Al3 Ge1 Mn1 Si1 Y3 in P-6, no. 174; DFT (r2SCAN) (remark: doubtful); shear modulus (Hill average) 69.67 GPa; Young's modulus (Hill average) 165.2 GPa; highest zone-centre vibration of the computed cell 305.2 cm⁻¹; orbital moment of the most magnetic element 0.006 μB; energy of mixing from Y3MnAl3Si2 and Y3MnAl3Ge2 in the P-62m structure 0.069 meV/atom; Poisson's ratio (Hill average) 0.185
Co5 Cu2 in R-3m, no. 166; MEAM (force field); volume 11.3 Å³ per atom
Ta2W3Mo4 in P-3m1, (11-20) surface, 4.5 Å film; SG4; density of states within about 0.2 eV of the Fermi level 0.925 states/eV per atom
Al1 Pd9 Ti2 in P4/mmm, no. 123, Al-site Ga, substituted fraction x = 1/4; DFT-PBEsol; density of states within about 0.4 eV of the Fermi level 0.490 states/eV per atom
K2 Mg2 O7 Si2 in P-31m, no. 162, neutral Si-site vacancy, 39-atom simulation cell; DD-r2SCANH; calculated gap between filled and empty levels 0.000 eV; net spin moment of the cell 4 μB; largest spin moment on one atom 0.802 μB
Ga1 Ge1 Mg2 in P2_1/m, no. 11, (010) surface, 6.0-Å-thick slab; SOGGA; work function 4.07 eV
Au3Ag2In in P-6m2, (11-20) surface, 8.9 Å film; vdW-DF3-opt1 (remark: doubtful: it includes the strain energy of another functional's geometry); surface energy 0.93 J/m²
Ca3Pt2Rh2Ge4 in Immm, neutral Pt-on-Rh antisite, 33-atom cell; DFT-PBEsol; density of states within about 0.4 eV of the Fermi level 0.414 states/eV per atom
Fe6SnSi in P4/mmm; BEEF-vdW; density of states within about 0.4 eV of the Fermi level 0.835 states/eV per atom; spin polarisation near the Fermi level -24.35 %; largest spin moment on one atom 2.613 μB
ordered Mg0.4Cd0.2Hg0.4Te in C222, no. 21; r2SCAN+D4; volume 34.3 Å³ per atom
Al4 N1 P3 in R3m, no. 160, (11-20) surface, 9.2-Å-thick slab; hybrid DFT (HSE06); calculated smallest direct gap 2.133 eV
Ba1 O6 Sc1 Sr1 Ti1 in F-43m, no. 216; DFT (r2SCAN); bulk modulus 155 GPa
Sc5RhAu4 in P4/mmm; PET-OMat-S (machine-learned potential); volume 19.1 Å³ per atom
Al2 Mg1 Pt4 Y1, (11-20)-cut slab, thickness ≈ 9 Å, indices referred to the ordered cell, Zn substituted for the outermost Mg; DFT-PBEsol; work function 4.63 eV
Ag1 Al1 Au2 in P4/mmm, no. 123, (110) surface, 8.7-Å-thick slab; hybrid DFT (HSE06) (remark: doubtful: it includes the strain energy of another functional's geometry); surface energy 0.90 J/m²
Al4 Cl4 S3 Se1 in P3m1, no. 156; PBEsol+D3 (remark: doubtful); hole mass (harmonic mean over directions) 1.472 m_e
Al4 Cu1 Ni1 Ru2 in I4mm, no. 107, (100) surface, 6.0-Å-thick slab; r2SCAN+rVV10; density of states within about 0.2 eV of the Fermi level 0.605 states/eV per atom
Mo1 N2 Ti2 Zr1 in P2/m, no. 10, N-site C (next to 4 Ti and 2 Zr), substituted fraction x = 1/8; hybrid DFT (HSE06); substitution energy 1.99 eV
Sc2MnFeCGe2 in Cm; PBEsol+DMFT; largest lasting moment of a d shell in the paramagnet 0.766 μB; largest instantaneous moment of a d shell 2.059 μB; mass enhancement of the quasiparticles 1.544
Co1 Rh1 Ta1 Zn1 in F-43m, no. 216, (110) surface, 6.4-Å-thick slab; DFT (LDA); net magnetic moment 0.00 μB per atom
N4 Ta2 Zr1 in Cmcm, no. 63; MACE-MPA-0 (machine-learned potential); bulk modulus 257 GPa
Cu3 S4 Sb1 in Pmn2_1, no. 31, S-site Se (site 2 of 3), substituted fraction x = 1/16; hybrid DFT (HSE06); density of states within about 0.4 eV of the Fermi level 0.008 states/eV per atom
CaSc2SiN4 in Cmcm, neutral Sc vacancy, 48-atom cell; optB86b-vdW (remark: doubtful: the moment doesn't fit the electron count, so bands are partly filled on this k-mesh); net spin moment of the cell 2.286 μB; largest spin moment on one atom 0.374 μB
Co4 Ir1 Pt1 in P-3m1, no. 164, (10-10) surface, 4.5-Å-thick slab; hybrid DFT (HSE06); work function 4.60 eV